Calculated properties

We ran DFT-r2SCAN on oxygen vacancy with 2 incorporated hydrogen atoms near the interface of amorphous HfO2 on amorphous InGaZnO4 (d_int = 6.3 Å (in a-InGaZnO4, from interface #1)) (remark: one site in one model; shallow levels aren't counted; the passivant doesn't stay bonded at the defect; a nearby site is lower; a lower state of another sort isn't counted; includes a wider rearrangement of the stack) and found that its stable charge state across the a-InGaZnO4 band gap is 4 e.